formula  case  theory  remark  result
H-containing amorphous SiBCN (8 at.% H, simulated as Si28B24N54C8H10)  reaction B-N + NH3 → B-NH2 + H-N of one molecule with one B-N bond, at one 1.46 Å bond picked for a low transition state, with the attacked B bonded to 1 N and 2 C, and the leaving N to 1 B and 2 Si at angles of 98° and 130° to the bond, in the product  r2SCAN+rVV10  the glass is a bond-switching model; the attacked bond doesn't fully break  B(attacked)–N(leaving) distance 1.64 Å; distance between the attacked B and the N of the molecule 1.50 Å; distance between the N of the molecule and the transferred H 2.31 Å; distance between the leaving N and the transferred H 1.03 Å
amorphous sp² network of BN  reaction B-N + HF → B-F + H-N of one molecule with one B-N bond, molecule adsorbed but not yet reacted at one 1.46 Å bond chosen as representative, with 3 N around the target B and 3 B around the leaving N, at 121° and 129° to the bond  r2SCAN+rVV10  the glass is a bond-switching model  B(attacked)–N(leaving) distance 1.46 Å; distance between the attacked B and the F of the molecule 2.56 Å; distance between the F of the molecule and the transferred H 0.96 Å; distance between the leaving N and the transferred H 3.65 Å